Computed values

Calculations on orthorhombic GeHf2O6 [C222] with vdW-DF-C09 yield an electron band mass of 0.62 m₀.
Calculations on monoclinic InSc2Y3N6 [Cm] with PET-MAD-S 1.6 (machine-learned potential) yield an average volume per atom of 13 Å3/atom.
With GGA-PBEsol, we obtain for tetragonal Hg2Pt [P4/mmm] (uniaxial [110] strain of +3%, laterally clamped) an electronic DOS in a window of about ±0.2 eV centered on the Fermi energy of 0.337 states/eV per atom, an avg. Fermi velocity vF of 9.140 10⁵ m/s and a uniaxial tensile stress (negative in compression) of 2.900 GPa.
With optB88-vdW, we obtain for monoclinic Al2Sc3BN6 [Cm] (remark: doubtful: it includes the strain energy of another functional's geometry) a ΔHf of -1.5 eV atom⁻¹.
With GGA-PBEsol, we obtain for monoclinic ordered Sn0.25Si0.75O2 [C2/m] a lowest Γ-point phonon frequency excluding acoustic modes (imaginary reported as negative) of 172.7 cm^-1, an ε∞ (isotropic average) of 3.792 and a zero-frequency electronic refractive index (directional average) of 1.947.
Calculations on orthorhombic Ru3PbO8 [Cmmm] with GFN1-xTB (tight binding) yield a lowest Γ-point phonon frequency excluding acoustic modes (imaginary reported as negative) of 105.5 cm^-1.
Calculations on W2SeTe3 [P3m1] with rev-vdW-DF2 yield a mass per unit volume of 9.502 g/cm3, an average distance from each atom to its closest neighbor of 2.677 Å, an a-axis length of 3.475 Å, a unit-cell parameter c of 13.86 Å and a mean distance between the tungsten site and the 6 closest atoms of 2.691 Å.
Calculations on tetragonal BiMgBaCl [P4/nmm] (under 1 GPa) with GGA-PBEsol yield a relative volume variation of -3.554 %.